Calculated properties

Formula; Symmetry; Case; Method; Remark; Result
Sm3InN; Pm-3m; +0.75% uniaxial strain along [001]; PET-OMat-S (machine-learned potential); -; "strain energy 0.611 meV atom⁻¹; uniaxial normal stress (compression negative) 1.051 GPa"
zinc-blende SnGe; -; -; PBEsol; -; "crystallographic density Dx 5.575 g/cm³; avg. NN distance rNN 2.645 Å; cell parameter a 6.109 Å; shortest interatomic distance involving Sn 2.645 Å"
VWN2; Pmm2; -; LAK; -; "electronic density of states near the Fermi level (within about 0.2 eV) 0.485 states/eV per atom; avg. Fermi velocity vF 3.840 10⁵ m/s"
GeSiO4; #14; -; MACE-MPA-0 (machine-learned potential); -; atomic volume 8.9 A^3/atom
EuMoC4; #55; -; PBE+U; -; atomic volume 12.2 A^3/atom
GaAl2As3; P3m1; -; GW (G₀W₀@LDA); -; calculated smallest valence-to-conduction band gap at the same k-point 1.634 eV
AlB7N6P2; Pm; -; PBE+D3(BJ); -; atomic volume 11.7 A^3/atom
Zr2CN; #156; -; r²SCAN+rVV10; -; electronic density of states near the Fermi level (within about 0.4 eV) 0.238 states/eV per atom
Hf2ZrNbS8; P-4m2; -; MACE-MPA-0 (machine-learned potential); -; atomic volume 20.2 A^3/atom
Li2Bi2Se3S; #44; -; PET-MAD-S 1.6 (machine-learned potential); -; atomic volume 23.8 A^3/atom
Ag4ClI3; #156; uniaxial strain ε = -1% along [11-20]; PBE0@PBE; -; calculated smallest valence-to-conduction band gap at the same k-point 2.802 eV
D022 TaAl3; -; cell parameters taken from TaGa3; PBE; -; "electronic density of states near the Fermi level (within about 0.2 eV) 0.156 states/eV per atom; avg. Fermi velocity vF 3.646 10⁵ m/s"
Na2Re2AsP; P4mm; -1.5% biaxial strain in the (001) plane; PBE; -; "electronic density of states near the Fermi level (within about 0.2 eV) 0.486 states/eV per atom; strain energy 6.141 meV atom⁻¹; mean in-plane normal stress in the tension-positive convention -3.557 GPa"
ScInSiGeO7; #1; -; MACE-MPA-0 (machine-learned potential); -; atomic volume 12.7 A^3/atom
WMo; P2/m; +2% biaxial strain in the (001) plane; PET-OMAD-S (machine-learned potential); -; atomic volume 15.9 A^3/atom
Mn2RhPd; #123; -; PBE; not the ground state; "crystallographic density Dx 9.040 g/cm³; avg. NN distance rNN 2.658 Å; cell parameter a 3.095 Å; c 6.123 Å; average Rh-site bond length (8 nearest neighbors) 2.645 Å"